compound & theory & R(Be-Br), central atom-ligand [angstrom] & intrinsic atomic orbital charge on the central Be [e] & Bader charge of the central Be atom [e] \\
\hline
gaseous BeBr2 & PBE0-D3(BJ) & 1.945 & 1.45 & 1.68 \\